{"formula": "bare molybdenum(110)", "case": "reaction [C4H9S]* + TaCl5 → Cl* + [C4H9S]TaCl4* at a full inhibitor layer of butanethiol (bound by BuSH → C4H9S* + ½ H2; 5.9 per nm²), less one molecule per cell,, 1.54 nm² cell", "xc": "r²SCAN+rVV10", "remark": "not checked against measurements; other bonds change too; the separated products may be too high", "reaction energy including product desorption, relative to the separated reactants [eV]": 1.61}